Simulation summary

- aqueous [Cu(C5H7O2)(OH)(H2O)2] complex, square pyramidal, doublet, ligand bound by 2 carbonyl O; ligand, in any protonation state: acetylacetonate: B3LYP-D4/C-PCM with no outer waters bond distance d(O–H) for the H with the most positive atomic charge 0.971 Å, zero point energy EZP 450.9 kJ mol⁻¹, CN(Cu) 5
- Al6Re (Cmcm, No. 63), Re_Al center, Wyckoff multiplicity 8, site symmetry 2..: RPBE + dilute-defect thermodynamics (remark: not checked against measurements) Arrhenius formation energy at 300 °C at exact stoichiometry 2.32 eV, effective formation energy at 300 °C with 0.2 at.% excess Al 3.49 eV, effective formation energy at 300 °C with 0.2 at.% excess Re 0.48 eV
- Ne–Ga pair (neutral atoms, isolated), lowest state found, referenced to the free atoms: scalar-relativistic Hartree-Fock (remark: not checked against measurements) interaction energy ΔE_int at 1 Å 49.63 eV, interaction energy ΔE_int at 1.1 Å 30.23 eV, interaction energy ΔE_int at 1.2 Å 18.79 eV, interaction energy ΔE_int at 1.3 Å 11.99 eV, interaction energy ΔE_int at 1.4 Å 7.888 eV, interaction energy ΔE_int at 1.5 Å 5.355 eV
- SiC (F-43m, No. 216), perfect 60° dislocation, Burgers vector 1/2⟨110⟩, line along ⟨110⟩, glide plane (111), core structure: Si core: glide set, with a 5/7 ring and its core atoms paired along the line; C core: glide set, with a 5/7 ring and a single period, dipole array with cores 15 Å apart: r²SCAN (remark: not checked against measurements) length of the shortest silicon-carbon bond at the Si core 1.81 Å, maximum Si–C bond length at the Si core 2.15 Å, shortest Si-Si bond length at the Si core 2.22 Å, maximum Si–Si bond length at the Si core 2.42 Å
- product complex of the gas-phase oxygen transfer RhCl(PF3) + N2O → RhOCl(PF3) + N2, 2S+1 = 3: PBE0-D3(BJ)//ωB97X-D3(BJ) (remark: not checked against measurements) enthalpy minus the summed enthalpies of the isolated reactants, all at 298 K -165.4 kJ mol⁻¹
- gas-phase dissociative ionization e⁻ + Pd(allyl)(NH2) → Pd(NH2)⁺ + allyl + 2 e⁻: ωB97M-V//ωB97X-D3(BJ) (remark: not checked against measurements; unsure, as CCSD(T) disagrees) thermochemical threshold at 0 K 10.26 eV
- a-InGaZnO4 with 6.9 OH/nm², reaction O-Sn(iPr)(NMe2)2* + H2O → O-Sn(iPr)(NMe2)(OH)* + HNMe2 (co-reactant's ligand exchange; following O-H* + Sn(iPr)(NMe2)3 → O-Sn(iPr)(NMe2)2* + HNMe2; the grafted Sn is bonded to two O of the surface), surface cell area 1.16 nm²: r2SCAN+rVV10 (remark: one patch of a glass that a learned potential made) zero-point vibrational contribution to the activation energy out of the adsorbed precursor state -0.12 eV, ΔE_ZPE of the TS with respect to the separated reactants 0.01 eV, change in zero-point energy on adsorption, before reaction 0.13 eV, zero-point energy correction to the reaction energy from the separated reactants to the separated products 0.08 eV
- α-quartz SiO2 (P3_221, No. 154), B_Si–v_O pair, charge 0, spin 1/2, about C1 symmetry, nucleus: O with 1 B at 1.36 Å and 1 Si at 1.62 Å, 3.55 Å from the atom with the most spin: r2SCAN on HSE06 geometries (remark: in a test radical the isotropic part was over 25% off the all-electron value) isotropic part of the ¹⁷O hyperfine tensor -7.95 MHz, ¹⁷O axial hyperfine parameter b with A∥ = a + 2b -1.70 MHz
- amorphous Si3N4 with 4.3 NH2 and 4.3 NH per nm², reaction N-H* + WCl5 → N-WCl4* + HCl at a full inhibitor layer of acetic acid (bound by AcOH + NH2* → C2H3O2* + NH3; 4.3 per nm²), less one molecule per cell,, 1.16 nm² cell: rev-vdW-DF2//r2SCAN+rVV10 (remark: not checked against measurements; an unconfirmed saddle; its edge-sharing tetrahedra may be unusually reactive; one patch of a glass that a learned potential made; the slab has a lower form) ETS − E(separated reactants) 0.37 eV, reaction barrier from the adsorbed state 1.48 eV, transition-state destabilization by the inhibitor (positive if raised), inhibited minus uninhibited surface at their respective best sites 1.68 eV
- an isolated pair of neutral K and Fe atoms, lowest electronic state found, relative to the separate atoms: scalar-relativistic ωB97M-V (remark: not checked against measurements) interaction energy ΔE_int at 1.8 Å 2.801 eV, interaction energy ΔE_int at 2 Å 1.314 eV, interaction energy ΔE_int at 2.2 Å 0.503 eV, interaction energy ΔE_int at 2.4 Å 0.033 eV
- the aqueous cleavage of the Si-F bond of Si(OSiH3)3-F (a cluster model of fluorinated SiO2) by water (helped by NH4⁺), 3 further explicit waters, etchant at 1 mol/L, associative path: ωB97M-V/SMD//B3LYP-D4 (remark: this method missed its lab check) electronic energy of the reactant complex relative to the isolated reactants -31.1 kJ mol⁻¹, electronic energy of the first saddle point (Si–O bond formation) measured from the separated reactants -17.4 kJ mol⁻¹, electronic energy ΔE of the first intermediate (an adduct) with the separated reactants as zero -28.7 kJ mol⁻¹, ΔE_elec of the H-transfer transition state TS2 vs. separated reactants -13.4 kJ mol⁻¹, electronic energy change on forming the second intermediate (an adduct) from the isolated reactants -17.3 kJ mol⁻¹, ΔEel of the Si–F bond-breaking transition state TS3 vs. separated reactants 6.1 kJ mol⁻¹
- gas-phase reaction Al(CH3)Br2 → AlBr2 + CH3: r2SCAN+rVV10//PBE0-D3(BJ) (remark: not checked against measurements) enthalpy of reaction at 298 K 316.3 kJ mol⁻¹
- monoclinic ZrO2 (P2_1/c, No. 14), Nb_Zr–H_i pair, charge 0, C1 symmetry, local vibrational mode: the 3rd highest of 3: PBEsol at r2SCAN's lattice harmonic frequency 926 cm⁻¹
- decomposition of surface-bound C2H6 to 2 surface-bound CH3 fragments on the Ru(0001) facet: RPBE//rev-vdW-DF2 Ea,app (from the gas-phase reactant) 2.72 eV
- cyclo[CCHCHCCHCH]_ad → CHCHCCHCHC_ad on the (110) surface of W: harmonic transition-state theory on r2SCAN+rVV10//rev-vdW-DF2 (remark: the same calculation in rev-vdW-DF2 missed its lab check on barriers) base-10 logarithm of the forward reaction rate constant in s⁻¹ at 200 °C 6.6, base-10 logarithm of the forward reaction rate constant in s⁻¹ at 300 °C 7.7, base-10 logarithm of the forward reaction rate constant in s⁻¹ at 400 °C 8.5, decadic logarithm of the backward rate coefficient in s⁻¹ at 300 °C -7.2
- clean Mo(110), surface Mo atom (bonded to H and 10 Mo, and to C of the adsorbate; 0.1 Å above the adsorbate-free surface's top heavy atom; one of 2 alike) beside reacted C2H4 (split into C2H2 (on Mo) and 2 × H (on Mo)), θ = 0.89 nm⁻²: PBEsol ΔSCF on r2SCAN+rVV10 geometries (remark: other products may be lower) Mo 3d5/2 core-level binding energy relative to EF (calibrated against one experimental peak) 227.94 eV, molybdenum 3d5/2 core-electron binding energy shift (ΔCEBE) from the same level in the substrate 0.04 eV
- polar orthorhombic (Pca21) ZrO2 with Gd on 3.12% of the cation sites, Sc on 3.12% of the cation sites and compensating vacancies on 1.56% of the O sites, stress-free, one quasi-random Zr30GdScO63 cell, uniform polarization reversal with the polar and spacer layers swapping roles: PBEsol (remark: not checked against measurements) polarization reversal barrier 35.6 meV per formula unit, relative energy of the reversed state (initial state = 0, dopants not redistributed) 19.2 meV per formula unit, switched charge density along c divided by two (Ps) 49.0 μC/cm²
- dissociation of adsorbed CH3C(CH3)NCHCH into adsorbed CH3CCH3 and CHCHN on the Si-terminated NiSi2(111) surface: rev-vdW-DF2 breaking N-C bond distance at the TS 2.46 Å, ν‡ (magnitude of the imaginary frequency, fixed slab) 122 cm⁻¹, Bader charge on the adsorbate in the transition state (net) -2.15 e, change in forward activation energy on including zero-point energy -0.10 eV
- monoclinic HfO2 (P21/c) alloyed with Ti at 6.25% of the metal sites, in-plane cell vectors of the polar phase's (111) plane scaled by +2% biaxial strain, own orientation of lowest energy, one special quasi-random Hf30Ti2O64 cell: LDA (remark: not checked against measurements) pseudocubic lattice parameter, shortest axis 4.866 Å, median of the three pseudocubic lattice parameters 5.031 Å, largest pseudocubic lattice parameter 5.245 Å
- the reaction OH* → H* + O* on Si-terminated tetragonal MoSi2(112) precovered with 7.3 O per nm², 1.24 nm² cell: harmonic transition-state theory on rev-vdW-DF2 (remark: this method missed its lab check on clean surfaces' barriers; the surface itself rearranges; the layer rearranges into a lower form than its reference; the layer has a lower arrangement that the search missed; counts from the reactant's rearranged layer; may include a further rebuilding of the surface) base-10 logarithm of the forward reaction rate constant in s⁻¹ at 200 °C 10.0, base-10 logarithm of the forward reaction rate constant in s⁻¹ at 300 °C 10.5, base-10 logarithm of the forward reaction rate constant in s⁻¹ at 400 °C 10.9, log₁₀(k_−1/s⁻¹), reverse step, per site with θ = 1 for each reacting adsorbate, T = 300 °C -0.2
- tetragonal rutile SnO2, La_Sn center: DD-RSH-CAM (remark: less sure for a partly filled d or f shell; a lower state may be missing; the carriers may be the host's own; a charge may not be stable; the host's gap may be too wide; this method missed its lab check) (0/+) donor level above the valence band 0.99 eV, (0/+) donor level below the conduction band 3.15 eV
- amorphous multicomponent oxide with In, Ga and Zn cations in a mole ratio of 1:1:4, In atom (with a share of the trapped electrons; neighbours O at 2.08, 2.15, 2.24, 2.41 and 2.48 Å; nearest metal Ga at 2.58 Å; 1.77 Å from the defect) at an O vacancy holding one H (charge -1; as H on metal; the missing O was bonded to 1 In and 3 Zn; nearest metals Ga at 1.5 Å, In at 1.8 Å, Zn at 2.5 Å, Zn at 2.6 Å and Zn at 3.3 Å): HSE06 on r2SCAN geometries (remark: such values missed their lab check, which had only other elements; a learned potential made the glass; metals trap two of the electrons, and in HSE06 such forms are almost never as stable as charge +1) ¹¹⁵In quadrupole coupling C_Q (eQV_zz/h) 353 MHz, electric field gradient asymmetry parameter 0.85
- bare anatase TiO2(101), etch step *TiBr2 + HBr(g) → *TiBr2-Br + H (on 1 O) (HBr splitting its H-Br bond; once the site has reacted with 2 HBr), 1.16 nm² cell: r2SCAN+rVV10 (remark: the reference surface relaxed to a lower form; the saddle covers only a later part of the step; the site starts with other ligands than the equation's; charges from the smooth valence density) net Bader charge on the atoms originating from the gas at the transition state 0.00 e
- Co (P6_3/mmc, No. 194), compressed along the [10-10] axis, cell otherwise free to relax: PBEsol (remark: not checked against measurements; the functionals may not fail in the same way) ideal compressive strength (first maximum of the true stress) 24.0 GPa, compressive strain (L0 − L)/L0 at the stress peak 8.4 %, σ_ideal/E 0.075